Calculated properties

Measurements on Ti2O3 (R-3c) find a work function of 3.9 eV (single crystal, (10-12) face, UHV cleaved). PBEsol+D3(BJ) predicts that the (0001) face of Ti2O3 (titanium(III) oxide) [R-3c, No. 167] (film 9.2 angstroms in thickness) has an electron work function of 3.2 eV.
When Ni2Si (Pnma) is measured, the work function is 4.94 eV. PBEsol gives the (010) surface of Ni2Si [Pnma] (3.7 Å film) an electron work function of 4.9 eV.
Experimentally, NbSi2 (P6222) has a work function of 4.18 eV (298 K). PW91 predicts that the (001) face of C11b niobium disilicide (film 4.1 angstroms in thickness) has an electron work function of 4.5 eV.
PBEsol gives the (010) face of TiIrSi2 [P21/m, No. 11] (film 6.0 angstroms in thickness) an electron work function of 4.7 eV.
PBE+D3(BJ) gives a two-dimensional crystal of HfSeTe [P3m1, No. 156] (3 ML) (remark: doubtful) an electron work function of 4.7 eV.
PBEsol gives the (001) face of HfTa2Si6 [C222, No. 21] (film 6.6 angstroms in thickness) an electron work function of 4.2 eV.
PBE gives the (100) face of B27 titanium monosilicide (film 9.7 angstroms in thickness) an electron work function of 2.9 eV.
PBE gives a (001) film of HfTa2C3 (about 10 Å thick ({110} on the underlying cubic axes), with Al for the outermost Ta) an electron work function of 5.1 eV.
LDA predicts that the (010) face of NiSb2 (nickel diantimonide) [Pnnm, No. 58] (film 15.7 angstroms in thickness) has an electron work function of 4.7 eV.
PBEsol predicts that the (001) face of TaAs2 (tantalum diarsenide) [C2/m, No. 12] (film 13.5 angstroms in thickness) has an electron work function of 5.0 eV.
PBEsol predicts that the (100) face of LaMnRuSi2 [I-4m2, No. 119] (film 6.1 angstroms in thickness) has an electron work function of 3.9 eV.
LDA gives the (110) surface of β-brass (CuZn) [Pm-3m] (4.2 Å film) an electron work function of 4.7 eV.